Er₂ZnSe₄ (R3̄m) was studied in DFT-r2SCAN, where its ΔHf equals -1.77 eV per atom.

Within the study of doping limits (r2SCAN, against HSE06's band edges), CsSmP2S6 (P21) is found to have an E_CBM − E_pin for n-type doping of 0.87 eV.

SrPbSIF (P4/nmm) was studied in optB86b-vdW, where its total magnetic moment per atom equals 0.00 μB per atom.

Cu₁₂Zn₆Ge₅TeSe₂₄ (C2) (temperature: 300) was studied in Boltzmann equation in PET-MAD, on a structure that the potential relaxed and DFT didn't, where its fractional four-phonon scattering rate Γ4/Γ_tot of heat-carrying phonons at 300 K from the Boltzmann transport equation (BTE) using an ML interatomic potential equals 12.8 %, its phonon mean-free-path at a normalised accumulated thermal conductivity of 0.5 at 300 K (Peierls–Boltzmann equation, ML interatomic potential) equals 62.0 nm, its a-axis lattice thermal conductivity at 300 K (BTE, machine-learned potential) equals 2.01 W/(m K), its bb component of the lattice thermal conductivity tensor at 300 K (BTE with MLIP force constants) equals 1.59 W/(m K) and its c-axis lattice thermal conductivity at 300 K from the Boltzmann transport equation with a machine-learned potential equals 1.93 W/(m K).

Within r2SCAN+rVV10, BiSb₃Te₆ (R3m) is found to have a cell volume per atom of 33.4 Å3/atom.

Within the study of doping limits (r2SCAN, against HSE06's band edges), Pr₂SeS₂ (Pnma) is found to have a p-type doping limit above the VBM of -0.10 eV and an E_CBM − E_pin for n-type doping of -1.51 eV.

Within DFT-r2SCAN, the neutral point defect V_{N} in MgBe₁₀C₄N₂ (R3̄m) is found to have a M_tot(with vacancy) − M_tot(pristine) of 0.00 μB.

Within DFT-r2SCAN, LiTi₅Sb₃ (P6₃/mcm) is found to have a ΔHf of -0.48 eV per atom.

Within r2SCAN+rVV10, Ca3GeSe2S2 (Pmn21) is found to have a mass per unit volume of 3.65 g cm⁻³, an energy relative to competing phases of 36 meV/atom and a cohesive energy of 4.63 eV per atom.

Within DFT-HSE06, barium pentatitanate (P2₁/c) is found to have a ΔHf of -3.23 eV per atom.

Y₂BiSb (R3̄m) was studied in DFT-r2SCAN, where its bulk modulus equals 61 GPa.

Sc₉Zr₄Re₂₃ (P31m) was studied in DFT-r2SCAN, where its bulk modulus equals 233 GPa.

Within DFT-r2SCAN, Pa₃AsN₄ (R3̄m) is found to have a bulk modulus of 170 GPa.

AgBe₂Au₃O₈ (P2₁/m) was studied in r2SCAN+rVV10, where its ΔHf equals -0.97 eV per atom.

Within DFT-r2SCAN, Sr₂CaO₃ (Fddd) is found to have a total magnetic moment per atom of 0.00 μB per atom.

Within HSEsol, 1:2 ordered perovskite barium zinc tantalate is found to have a cell volume per atom of 13.3 Å3/atom.

thorium tritelluride (P2₁/m) was studied in r2SCAN+rVV10, where its ΔHf equals -1.14 eV per atom.

Sr₁₆AgAu₂₈ (P2/m) was studied in r2SCAN+rVV10, where its mean specific surface energy of the Wulff polyhedron equals 0.78 J m-2, its largest {hkl} Wulff area fraction equals 35 %, its flatness of the Wulff construction equals 1.64, its degree of elongation of the equilibrium particle shape equals 1.04, its sphericity Ψ of the equilibrium particle shape equals 0.89 and its formation energy of a 5-nanometer particle equals -0.547 eV per atom.

The (01-12) surface of Mg2PtCu3 (R-3m) was studied in DFT-r2SCAN, where its γ_surf equals 1.50 J m-2.

ZrSiSb (P4/nmm) was studied in DFT-r2SCAN, where its mass per unit volume equals 6.55 g cm⁻³, its energy relative to competing phases equals 21 meV/atom, its cohesive energy equals 4.93 eV per atom and its DOS(EF) equals 0.33 per eV per atom.

CdBe₂S₃ (Cmc2₁) was studied in DFT-HSE06, where its calculated minimum direct energy gap equals 4.23 eV and its mass per unit volume equals 3.64 g cm⁻³.

ScSbO₄ (Pnc2) was studied in evGW0, where its calculated energy band gap equals 5.13 eV.

Within HSE06+D3, In₁₁IrSi₁₂Se₃₆ (P321) is found to have a total magnetic moment per atom of 0.00 μB per atom.

Within DFT-r2SCAN, Rb₂BiNbO₆ (Amm2) is found to have a calculated energy band gap of 0.00 eV.